Computed values

anatase TiO2 with 2 Al for Ti and 1 O vacancy in 12 formula units, one quasi-random cell, stress-free, space group P1, the ideal anatase cell's axes a ≤ b by r²SCAN+rVV10 (remark: not checked against measurements) => unit-cell dimension a 3.709 Å, length of lattice vector b 3.825 Å, c 9.592 Å, cell volume per formula unit 34.01 Å3, greatest deviation of any interaxial angle from 90° 0.5 deg
amorphous In-Ga-Zn-O (In:Ga:Zn = 1:2:1), O atom (bonded to 2 In and 1 Ga; 2.99 Å from the defect) at an O vacancy holding one H (charge +1; as H on metal; the missing O was bonded to 2 In and 1 Ga; nearest metals In at 2.0 Å, In at 2.1 Å, Ga at 3.0 Å, In at 3.3 Å and Zn at 3.3 Å) by LAK on r²SCAN geometries (remark: such values missed their lab check; a learned potential made the glass) => ¹⁷O quadrupole coupling constant (C_Q) 5.86 MHz
a-Si3N4 with an areal density of 4.3 per nm² for NH2 and 4.3 per nm² for NH, (cyclopentadienyl)tris(dimethylamido)hafnium adsorbed on a full inhibitor layer of 1,2,4-triazole (bound by triazole + NH2* → C2H2N3* + NH3; 3.4 per nm²), less one molecule per cell,, cell footprint 1.16 nm² by HSE06-D3(BJ)//r²SCAN+rVV10 (remark: not checked against measurements; one patch of a glass that a learned potential made; the slab has a lower form) => adsorption energy for molecular (undissociated) adsorption, negative if favourable -1.24 eV
gas-phase dissociative ionization e⁻ + Si(OMe)2(OiPr) → Si(OMe)2⁺ + OiPr + 2 e⁻ by B2GP-PLYP-D3(BJ)//ωB97X-D3(BJ) (remark: not checked against measurements) => thermodynamic threshold energy at 0 K 11.37 eV
amorphous In-Ga-O with In:Ga = 1:5, In atom (with a share of the trapped electrons; neighbours O at 2.12, 2.17, 2.17 and 2.21 Å; nearest metal In at 2.84 Å; 3.59 Å from the defect) at interstitial H (charge -1; as a hydroxyl; nearest metals Ga at 2.6 Å, Ga at 2.6 Å, In at 2.8 Å, Ga at 3.1 Å and Ga at 3.1 Å) by HSE06 ΔSCF on r²SCAN geometries (remark: not checked against measurements; a learned potential made the glass; metals trap two of the electrons, and in HSE06 such forms are almost never as stable as charge +1; without the cell's charged background, about 0.2 eV higher per unit of positive charge) => In 3d binding energy relative to the average for indium in the defect-free film -0.66 eV
WSi2 [I4/mmm], Ag migration by the vacancy mechanism, on W's site, paired with a vacancy of W by optB86b-vdW on r²SCAN geometries (remark: the same calculation in r2SCAN missed its lab check; may not be converged with the cell's size; an upper bound) => Q at fixed vacancy concentration 6.27 eV
aqueous complexation reaction [Ga(C3H4N2)(H2O)5]3+ + C3H4N2 = [Ga(C3H4N2)2(H2O)4]3+ + H2O, ligand, in any protonation state: pyrazole by LC-ωPBE-D3(BJ)/SMD//B3LYP-D4 with no outer waters (remark: the same calculation in ωB97M-V/SMD missed its lab check; the method's mean absolute error on like measurements is 8.8 log units) => binding constant expressed as log10 K at 25 °C 4.4
amorphous In-Ga-Zn-O (In:Ga:Zn = 1:1:4), Zn atom (bonded to 4 O; 2.87 Å from the defect) at an O vacancy holding two H (charge +2; as one H on metal and a hydroxyl; the missing O was bonded to 1 Ga and 2 Zn; nearest metals Ga at 1.8 Å, Zn at 1.9 Å, Zn at 2.9 Å, Ga at 3.3 Å and Zn at 3.4 Å) by LAK on r²SCAN geometries (remark: such values missed their lab check; a learned potential made the glass; the sign means little, as η is near 1) => C_Q(⁶⁷Zn) 36.7 MHz
(100) silicon substrate, originally bare with buckled dimers in a p(2×2) pattern, that has taken up 8.5 × 10¹⁴ F atoms cm⁻², recoil ejection of SiF2 from the surface, one run with SiF2 recoiling as a unit at an initial 5.12 eV along the outward normal, bound to the surface by 2 Si–Si bonds, its Si starting 1.49 Å below the uppermost atom, 1.18 nm² supercell at 0 K by r²SCAN molecular dynamics (remark: may be off, as the trajectory didn't conserve energy well) => kinetic energy of the SiF2 centre-of-mass motion normal to the surface after 543.79 fs 0.15 eV
ordered Sc0.125Al0.875N [#8], Mo-on-Al substitution, atomically ordered alloy, substitution at the 2a Wyckoff site, 4 neighbouring N atoms, average site–N distance 1.91 Å by HSE => r_min(Mo–N), charge state q = +3 1.83 Å, Δr(Mo) from the lattice site, q = +3 0.04 Å, r_min(Mo–N), charge state q = +2 1.89 Å, Δr(Mo) from the lattice site, q = +2 0.13 Å, r_min(Mo–N), charge state q = +1 1.94 Å, Δr(Mo) from the lattice site, q = +1 0.27 Å
gas-phase reaction TaF5(py) → TaF5 + pyridine, py: pyridine by ωB97M(2)//PBE0-D3(BJ) (remark: not checked against measurements) => bond dissociation enthalpy (BDE) at 298 K 145.1 kJ/mol
ligand substitution [Zn(C2H7NO)(H2O)4]²⁺ + C2H7NO ⇄ [Zn(C2H7NO)2(H2O)2]²⁺ + 2 H2O in aqueous medium, ligand, in any protonation state: ethanolamine by PBE0-D3(BJ)/SMD//B3LYP-D4 with no outer waters (remark: the same calculation in ωB97M-V/SMD missed its lab check; the method's mean absolute error on like measurements is 8.8 log units) => binding constant expressed as log10 K at 25 °C 6.3
aluminum arsenide [#216], slip by 1/6[11-2] on (111), glide-set plane, n-type with a carrier density of 2×10²⁰ cm^-3 by r²SCAN => magnitude of the slip displacement vector 2.318 Å
SiH2(OH)-Si(OH)3 + CH3CO3H reaction (aqueous Si-Si oxidation, cluster model of Si), microsolvated by 3 additional H2O, c(etchant) = 1 mol/L, oxidation in multiple steps by PBE0-D3(BJ)/SMD//B3LYP-D4 (remark: this method missed its lab check; the change with temperature is unreliable) => common logarithm of the transition-state theory (TST) rate per bond per second in 1 molar etchant at 80 °C 0.6
4H-silicon carbide, Mg-on-Si substitution, 4H polytype, charge +1, spin 3/2, on the quasi-cubic site of Si, about C3v symmetry, nucleus: C with 3 Si at 1.86 Å and 1 Mg at 2.16 Å, with the most spin, mean of 4 alike by HSE => principal ¹³C hyperfine coupling constant of smallest magnitude -1.13 MHz, principal ¹³C hyperfine coupling constant of intermediate magnitude -1.54 MHz, largest-magnitude principal value of the ¹³C hyperfine tensor 42.4 MHz, core spin-polarisation contribution to the ¹³C Fermi contact term -17.6 MHz
ZrO2 on SiO2/Si(001), Zr atom (bonded to 6 O at 1.95 to 2.49 Å; 0.8 Å into the amorphous SiO2 from the SiO2/ZrO2 interface nearest the channel's lower face) in a stack by HSE (remark: one small model of the interface) => q_IAO(Zr) in the ground state 1.70 e